We ran HSE06 on interstitial La in 3C-SiC (F-43m) (in the lowest form on its migration path) (remark: not checked against measurements) and found that its trace of the relaxation volume tensor for q = +3, EF at the VBM is 25.0 Å³ and its relaxation volume (charge state +3, electron reservoir at the CBM) is 23.8 Å³. We ran DD-r²SCAN on the Zr_Hf defect in monoclinic HfO2 (lowest-energy structure taken separately for each charge) (remark: not checked against measurements) and found that its relaxation volume in charge state 0 is 0.6 Å³, its dE_f/dε for biaxial strain in the (001) plane, tension positive, q = 0 is -13 meV/% and its ∂E_form/∂ε for [100] uniaxial loading with free lateral relaxation, tensile strain positive, charge 0 is -3 meV/%. When C_Si at the (111) extrinsic stacking fault in Si (Fd-3m, #227) (charge state 0) is calculated with r²SCAN (VASP), the ΔV_rel at a site remote from the fault plane is -24.7 Å³.